Al₂Ga₃InN₆ [P3m1, #156], biaxially strained by +2.25% in the (0001) plane, cell otherwise fixed by DFT (PBE) → m_e* 0.16 mₑ
Ga₂InP₃ [Cm, #8] by DFT (PBE) → m_e* 0.19 mₑ
O₆PbSr₂Zr [P4mm, #99] by DFT (PBEsol) → m_e* 0.24 mₑ
C₄SiSn₃ [P4̄3m, #215], (001) in-plane biaxial strain of -0.5% by MS2 → m_e* 0.44 mₑ
AlGa₃O₆ [R3, #146], (0001) in-plane biaxial strain of -1.5% by DFT (PBE) → m_e* 0.27 mₑ
BeSe [P42/mnm] by r2SCAN meta-GGA → m_e* 0.45 mₑ
La₂PbS₄ [I4̄2d, #122], +1.5% strain applied along the [110] axis by DFT (PBE) (remark: doubtful) → m_e* 0.53 mₑ
beta-cuprous aluminate, (010) in-plane biaxial strain of +2% by DFT (PBEsol) → m_e* 0.69 mₑ
Al₂BInN₄ [Pm, #6] by mBJ → m_e* 0.33 mₑ
InN₄Sc₂Y [P4mm, #99] by DFT (PBEsol) → m_e* 0.24 mₑ
niobium(V) oxide [Pmmn, #59] by r2SCAN+rVV10 → m_e* 0.66 mₑ; vs lab value: Nb2O5 (α): electron mass = 4 m_e (oxygen-deficient, n-type, Seebeck effect)
Mg₃S₄Zn [C2/m, #12], (010) in-plane biaxial strain of +2.4% by DFT-LDA → m_e* 0.31 mₑ